Relaxed structures from a DFT study of Ir(C2H4)2Cp adsorbed on Ir(211)

They can include metastable forms and reference structures, such as a clean host or a free molecule. Learned potentials proposed many of the starting structures, and made any amorphous part.

A slab (C9H13Ir121), relaxed in rev-vdW-DF2 with the first 60 atoms held:
143
Lattice="13.643 0 0 -2.7286 13.3674 0 0 0 27.5" pbc="T T F"
Ir 6.822 0 6
Ir -0.273 1.337 6
Ir 6.276 2.674 6
Ir -0.819 4.01 6
Ir 5.73 5.347 6
Ir -1.364 6.684 6
Ir 5.184 8.02 6
Ir -1.91 9.357 6
Ir 4.639 10.694 6
Ir -2.456 12.031 6
Ir 2.183 0.446 6.788
Ir 8.732 1.782 6.788
Ir 1.637 3.119 6.788
Ir 8.186 4.456 6.788
Ir 1.091 5.792 6.788
Ir 7.64 7.129 6.788
Ir 0.546 8.466 6.788
Ir 7.094 9.803 6.788
Ir 0 11.139 6.788
Ir 6.549 12.476 6.788
Ir 11.187 0.891 7.575
Ir 4.093 2.228 7.575
Ir 10.642 3.565 7.575
Ir 3.547 4.901 7.575
Ir 10.096 6.238 7.575
Ir 3.002 7.575 7.575
Ir 9.55 8.912 7.575
Ir 2.456 10.248 7.575
Ir 9.004 11.585 7.575
Ir 1.91 12.922 7.575
Ir 0 0 8.363
Ir 6.549 1.337 8.363
Ir -0.546 2.674 8.363
Ir 6.003 4.01 8.363
Ir -1.091 5.347 8.363
Ir 5.457 6.684 8.363
Ir -1.637 8.02 8.363
Ir 4.912 9.357 8.363
Ir -2.183 10.694 8.363
Ir 4.366 12.031 8.363
Ir 9.004 0.446 9.151
Ir 1.91 1.782 9.151
Ir 8.459 3.119 9.151
Ir 1.364 4.456 9.151
Ir 7.913 5.792 9.151
Ir 0.819 7.129 9.151
Ir 7.367 8.466 9.151
Ir 0.273 9.803 9.151
Ir 6.822 11.139 9.151
Ir -0.273 12.476 9.151
Ir 4.366 0.891 9.938
Ir 10.914 2.228 9.938
Ir 3.82 3.565 9.938
Ir 10.369 4.901 9.938
Ir 3.274 6.238 9.938
Ir 9.823 7.575 9.938
Ir 2.729 8.912 9.938
Ir 9.277 10.248 9.938
Ir 2.183 11.585 9.938
Ir 8.732 12.922 9.938
Ir 13.342 1.334 10.731
Ir 6.248 2.669 10.711
Ir 12.808 4.006 10.727
Ir 5.703 5.352 10.705
Ir 12.251 6.676 10.732
Ir 5.154 8.019 10.715
Ir 11.707 9.353 10.724
Ir 4.611 10.679 10.71
Ir 11.163 12.029 10.724
Ir 4.071 13.349 10.694
Ir 7.062 9.795 11.45
Ir 2.153 0.446 11.463
Ir 8.701 1.778 11.454
Ir 1.614 3.113 11.461
Ir 8.151 4.447 11.463
Ir 1.063 5.782 11.464
Ir 7.61 7.121 11.453
Ir 0.508 8.459 11.459
Ir -0.037 11.137 11.461
Ir 6.518 12.47 11.451
Ir 11.199 0.919 12.302
Ir 4.098 2.231 12.254
Ir 10.647 3.562 12.31
Ir 3.555 4.886 12.285
Ir 10.111 6.212 12.308
Ir 2.998 7.576 12.277
Ir 9.56 8.901 12.259
Ir 2.448 10.275 12.29
Ir 9.013 11.601 12.26
Ir 1.903 12.939 12.273
Ir 6.538 1.31 13.082
Ir -0.532 2.683 13.143
Ir 5.981 4.025 13.115
Ir 12.55 5.34 13.139
Ir 5.445 6.689 13.124
Ir 4.904 9.357 13.136
Ir 11.451 10.694 13.15
Ir 4.369 12.021 13.102
Ir 0.015 0.021 13.159
Ir 12.004 8.017 13.153
Ir 8.381 3.092 13.746
Ir 8.983 0.383 13.757
Ir 1.937 1.794 13.804
Ir 1.363 4.449 13.796
Ir 7.858 5.84 13.767
Ir 0.794 7.127 13.786
Ir 7.331 8.472 13.776
Ir 0.247 9.809 13.783
Ir 6.796 11.121 13.776
Ir -0.305 12.473 13.785
Ir 3.177 6.249 14.502
Ir 9.701 7.592 14.507
Ir 2.621 8.893 14.509
Ir 9.173 10.228 14.496
Ir 2.132 11.566 14.538
Ir 8.634 12.86 14.504
Ir 4.337 0.876 14.567
Ir 10.733 2.172 14.595
Ir 3.801 3.564 14.607
Ir 10.166 4.865 14.597
Ir 6.48 2.627 15.441
C 5.178 0.06 16.3
H 7.338 0.281 16.288
H 2.682 12.272 16.284
C 9.608 2.117 16.494
C 9.094 4.428 16.488
C 6.434 0.828 16.599
C 8.42 3.064 16.562
C 4.15 4.028 16.65
C 10.838 2.848 16.67
C 10.517 4.291 16.671
H 9.498 1.087 16.835
H 3.837 5.078 16.818
H 8.551 5.315 16.816
C 5.583 3.78 16.983
H 6.171 4.711 17.012
H 4.385 0.149 17.06
H 11.745 2.451 17.128
H 11.167 5.033 17.139
H 3.445 3.357 17.166
H 7.977 2.969 17.573
H 6.506 1.105 17.665
H 5.717 3.224 17.927
